Simulation summary

Within MACE-MPA-0 (machine-learned potential), La2Ni2O5 (P42/m) (remark: without LO-TO splitting) is found to have a maximum zone-center phonon frequency (no LO-TO splitting) of 533 cm-1.
Within SevenNet-l3i5 (machine-learned potential), CaHfLa₂O₆ (P2₁/c) (remark: without LO-TO splitting) is found to have a maximum zone-center phonon frequency (no LO-TO splitting) of 644 cm-1.
AuCo₂Zr₂ (P4/mbm) was studied in DFT-PBEsol (remark: without LO-TO splitting), where its maximum zone-center phonon frequency (no LO-TO splitting) equals 234 cm-1.
BiLuO₄ (P2/c) was studied in SevenNet-l3i5 (machine-learned potential) (remark: doubtful; without LO-TO splitting), where its maximum zone-center phonon frequency (no LO-TO splitting) equals 607 cm-1.
Within PET-OMAD-S (machine-learned potential), AgAlZr (Cmcm) (remark: without LO-TO splitting) is found to have a maximum zone-center phonon frequency (no LO-TO splitting) of 421 cm-1.
BaCd₂Cs₂O₄ (C2/m) was studied in DFT-PBEsol (remark: without LO-TO splitting), where its maximum zone-center phonon frequency (no LO-TO splitting) equals 478 cm-1.
GaIr₂W (P4/mmm) was studied in PET-OMAD-S (machine-learned potential) (remark: without LO-TO splitting), where its maximum zone-center phonon frequency (no LO-TO splitting) equals 233 cm-1.
AlLaLu₂O₆ (Pmn2₁) was studied in DFT-PBEsol (remark: without LO-TO splitting), where its maximum zone-center phonon frequency (no LO-TO splitting) equals 650 cm-1.
AlCo₅ (P6̄2m) was studied in DFT-r2SCAN (remark: doubtful; without LO-TO splitting), where its maximum zone-center phonon frequency (no LO-TO splitting) equals 373 cm-1.
Within PET-OMat-S (machine-learned potential), Ag₂AlCu₄ (R3m) (remark: without LO-TO splitting) is found to have a maximum zone-center phonon frequency (no LO-TO splitting) of 288 cm-1.
Within rVV10, S₈Sn₃Ta (C2/m) (remark: without LO-TO splitting) is found to have a maximum zone-center phonon frequency (no LO-TO splitting) of 326 cm-1.
Within PET-OMAD-S (machine-learned potential), HgGaSbTe (R3m) (remark: without LO-TO splitting) is found to have a maximum zone-center phonon frequency (no LO-TO splitting) of 204 cm-1.